Computed values

Hf3O5 [P21] by r²SCAN => calculated Eg (direct) 0.14 eV
LiBe4BN4 [Pmmn] by HSE => calculated Eg (direct) 4.33 eV
SrZr2VN5 [Pnma] by r2SCAN+rVV10 => calculated Eg (direct) 0.51 eV
Ca3As2 [R-3c] by HSE => calculated Eg (direct) 1.85 eV
Mg10MnBi6Te2 [P3m1] by HSE => calculated Eg (direct) 0.78 eV
NaIO3 [R3c] by HSE => calculated Eg (direct) 3.96 eV
Y2ZrGeTe6 [P63/mcm] by r2SCAN+rVV10 => calculated Eg (direct) 0.75 eV
TiGe2N4 [P-3m1] by r2SCAN+rVV10 => calculated Eg (direct) 1.86 eV
YMnInO5 [P4/nmm] by r2SCAN+U => calculated Eg (direct) 0.71 eV
Mg2TaO4 [C222_1] by r²SCAN => calculated Eg (direct) 0.70 eV
FeScAlVN4 [Pc] by r²SCAN => calculated Eg (direct) 0.23 eV
IrSbP [P2_12_12] by HSE => calculated Eg (direct) 1.27 eV, calculated electronic band gap Eg with SOC included 0.70 eV
NiAl3SiN5 [P2_1] by r²SCAN => calculated Eg (direct) 1.12 eV
Y4N2Se2S [C2/m] by HSE => calculated Eg (direct) 2.41 eV
Ge2NbO6 [P21/c] by r²SCAN => calculated Eg (direct) 0.80 eV
Bi2UO6 [P-3m1] by r2SCANh => calculated Eg (direct) 2.95 eV, density 10.09 g/cc
Au3AlO4 [P-1] by HSE => calculated Eg (direct) 1.00 eV
CaCl2 [Fm-3m] by r2SCANh => calculated Eg (direct) 6.15 eV, density 2.45 g/cc, energy above the convex hull of competing phases 44 meV per atom [measured: CaCl2 (Pnnm): band gap = 10.5 eV (single crystal, XPS and quantum yield); CaCl2 (hydrophilite, Pnnm): density = 2.152 g/cm³ (given as specific gravity)]
Zr3(P2S6)2S2 [C2/m] by HSE => calculated Eg (direct) 1.33 eV
GeSiS [C2/c] by r2SCAN+rVV10 => calculated Eg (direct) 1.48 eV
YInW2N6 [P21/m] by r²SCAN => calculated Eg (direct) 1.66 eV
HfNb2O5 [P-1] by r²SCAN => calculated Eg (direct) 0.31 eV
Fe2O(PO4) [I4_1md] by r2SCAN+U => calculated Eg (direct) 0.53 eV
AlRhZrO5 [P2_1/c] by r²SCAN => calculated Eg (direct) 1.25 eV